PBE predicts that Ta2Nb3P5 (R-3m, #166) has a ρ_calc of 8.124 g/cm3, a ⟨d_NN⟩ of 2.523 Å, an a-axis length of 3.584 Å, a length of lattice vector c of 43.86 Å and an avg. NN distance at the P site (6 neighbors) of 2.533 Å.